Computed values

Calculations on the gas-phase reaction WOF2 → WOF + F with ωB97M(2)//PBE0-D3(BJ) yield a ΔH_298K of reaction of 588.1 kJ/mol.
Calculations on the gas-phase reaction Ga(OtBu)3 + HF → GaF(OtBu)2 + tBuOH with PBE0-D3(BJ) (remark: not checked against measurements) yield a ΔH_298K for the reaction of -20.3 kJ/mol and a ΔS of reaction at T = 298 K and p = 1 bar of 56 J/(mol K).
With PBE0-D3(BJ)//ωB97X-D3(BJ), we obtain for the homogeneous gas-phase protolytic reaction between SiH(CH3)3 and HI producing SiHI(CH3)2 and CH4 a 298 K reaction enthalpy of -96.0 kJ/mol.
Calculations on the homogeneous gas-phase silylation step Ni(CH2CHCH2)2 + Si2H6 → Ni(CH2CHCH2)(SiH3) + SiH3CH2CHCH2 with PW6B95-D3(BJ)//ωB97X-D3(BJ) (remark: not checked against measurements) yield a 298 K reaction enthalpy of 102.7 kJ/mol.
Calculations on WO2Cl2 + SiH4 → WH(O)(SiH3O)Cl2 (addition, gas phase) with r²SCAN-D4//ωB97X-D3(BJ) (remark: not checked against measurements) yield a 298 K reaction enthalpy of -47.7 kJ/mol.
Calculations on the gas-phase reaction RuCpEt(CO)2 + H2 → RuCpH(CO)2 + C2H6 with CCSD(T)//PBE0-D3(BJ) (remark: not checked against measurements) yield a ΔH_298K for the reaction of -75.0 kJ/mol.
With ωB97M-V//PBE0-D3(BJ), we obtain for the gas-phase reaction Al(CH3CH(CH2)CH3)Br2 → AlHBr2 + CH3C(CH2)CH3 (remark: this method missed its lab check) a ΔH_298K of reaction of 115.1 kJ/mol.
Calculations on the gas-phase reaction B(vinyl)Cl2 → BHCl2 + C2H2 with CCSD(T)//PBE0-D3(BJ) (remark: not checked against measurements) yield a ΔH_298K for the reaction of 196.7 kJ/mol.
Calculations on the homogeneous gas-phase protolytic reaction between In(CH3)3 and CH3OH producing In(CH3O)(CH3)2 and CH4 with PW6B95-D3(BJ)//ωB97X-D3(BJ) yield a 298 K reaction enthalpy of -72.8 kJ/mol.
Calculations on the homogeneous gas-phase silylation step NiCl2 + Si2H6 → Ni(SiH3)Cl + SiH3Cl with ωB97M-V//ωB97X-D3(BJ) (remark: not checked against measurements) yield a 298 K reaction enthalpy of 30.3 kJ/mol, a ΔG of reaction at 100 °C and 1 bar of 19.7 kJ/mol, a ΔG of reaction at 200 °C and 1 bar of 17.1 kJ/mol, a ΔG of reaction at 300 °C and 1 bar of 14.6 kJ/mol and a ΔG of reaction at 400 °C and 1 bar of 12.2 kJ/mol.
With PW6B95-D3(BJ)//ωB97X-D3(BJ), we obtain for the gas-phase reaction Mo(MeCp)(CO)2(NO) + Si(OH)4 → Mo(OSi(OH)3)(CO)2(NO) + MeCpH (second reactant: a molecular model of a silanol, in a model with no Si-H; surface modeled: silica; MeCpH: 1-methylcyclopentadiene) (remark: not checked against measurements; the new group bends back onto the metal, which a surface may not allow) a 298 K reaction enthalpy of 110.0 kJ/mol.
Calculations on MoO2I2 + HCl → MoO(OH)ClI2 (addition, gas phase) with PW6B95-D3(BJ)//ωB97X-D3(BJ) (remark: not checked against measurements) yield a 298 K reaction enthalpy of -1.9 kJ/mol.
Calculations on the gas-phase reaction InH2(NEtMe) → InH2(NHMe) + C2H4 with r²SCAN-D4//PBE0-D3(BJ) (remark: not checked against measurements) yield a ΔH_298K for the reaction of 84.6 kJ/mol.
Calculations on the gas-phase reaction RhCl(CO)2 → Rh(CO)2 + Cl with PBE0-D3(BJ) (remark: not checked against measurements) yield a ΔH_298K of reaction of 359.6 kJ/mol and a molar reaction entropy at 298 K, 1 bar of 134 J/(mol K).
With PBE0-D3(BJ)//ωB97X-D3(BJ), we obtain for the gas-phase reaction Hf(MeCp)2(CH3)2 + cyclo[OSiH2OSiH2OSiH2] → Hf(OSiH2OSiH2OSiH2CH3)(MeCp)2(CH3) (second reactant: a molecular model of a siloxane ring of three Si; surface modeled: silica) (remark: not checked against measurements) a 298 K reaction enthalpy of -117.4 kJ/mol.
Calculations on the gas-phase reaction CoCp(CO)2 + H2 → CoH(CO)2 + CpH with r²SCAN-D4//PBE0-D3(BJ) (remark: not checked against measurements; a ground state's spin is unsure) yield a ΔH_298K for the reaction of 255.5 kJ/mol.
Calculations on the gas-phase insertion reaction of SiF2 with MoCl4 giving Mo(SiClF2)Cl3 with CCSD(T)//ωB97X-D3(BJ) (remark: the same calculation in ωB97M-V missed its lab check on transition metals' reaction enthalpies) yield a 298 K reaction enthalpy of -155.4 kJ/mol.
Calculations on the gas-phase reaction IrCl(PF3)2 + H2 → IrH(PF3)2 + HCl with ωB97M-V//PBE0-D3(BJ) (remark: not checked against measurements) yield a ΔH_298K for the reaction of 109.1 kJ/mol, a Gibbs energy change on reaction at 298 K and 1 bar of 96 kJ/mol, a Gibbs energy change on reaction at 500 K and 1 bar of 87 kJ/mol and a Gibbs energy change on reaction at 700 K and 1 bar of 78 kJ/mol.
With PW6B95-D3(BJ)//ωB97X-D3(BJ), we obtain for the gas-phase reaction Ni(acac)2 + AlH3 → NiH(acac) + AlH2(acac) (acac: acetylacetonate) (remark: not checked against measurements; a ground state's spin is unsure) a 298 K reaction enthalpy of -89.5 kJ/mol.
Calculations on the gas-phase reaction MoOF2 → MoF2 + O with ωB97M(2)//PBE0-D3(BJ) (remark: not checked against measurements) yield a ΔH_298K of reaction of 678.3 kJ/mol.
Calculations on the gas-phase ligand-exchange reaction IrF6 + SiH2Cl2 → IrClF5 + SiH2ClF with CCSD(T)//ωB97X-D3(BJ) (remark: not checked against measurements; strong spin-orbit coupling is left out) yield a 298 K reaction enthalpy of -87.5 kJ/mol.
With ωB97M(2)//PBE0-D3(BJ), we obtain for the gas-phase reaction NbBr5 + H2O → NbBr4(OH) + HBr (remark: not checked against measurements) a ΔH_298K for the reaction of 8.0 kJ/mol.
With PBE0-D3(BJ), we obtain for the gas-phase reaction Si(CH3)3(N(C(CH3)(NCH(CH3)2))(CH(CH3)2)) → CH3CH(CH3)NC(CH3)NC(CH3)CH3 + SiH(CH3)3 (remark: not checked against measurements) a ΔH_298K of reaction of 130.5 kJ/mol and a molar reaction entropy at 298 K, 1 bar of 202 J/(mol K).
With r²SCAN+rVV10//PBE0-D3(BJ), we obtain for the gas-phase reaction W(CH3)6 → W(CH2)(CH3)4 + CH4 (remark: not checked against measurements; a species has a lower, rearranged form) a ΔH_298K of reaction of -1.5 kJ/mol.